Simulation summary

According to r2SCAN+D4, AlGaB3N5 [R3m, No. 160] ((0001)-plane biaxial strain: +1.5%) has an energy relative to the unstrained cell of 6.891 meV/atom and a mean in-plane stress, positive in tension of 9.172 GPa. According to SevenNet-0 (machine-learned potential), C49-titanium disilicide (biaxially strained by +2% in the (100) plane, cell otherwise fixed) has an energy relative to the unstrained cell of 9.362 meV/atom and a mean in-plane stress, positive in tension of 4.944 GPa.